Simulation summary

Y$_3$Si$_2$ [R$\bar{3}$m, No. 166] | HSEsol | density of electronic states g(E) within roughly 0.2 eV on either side of the Fermi level: 0.894 states/eV per atom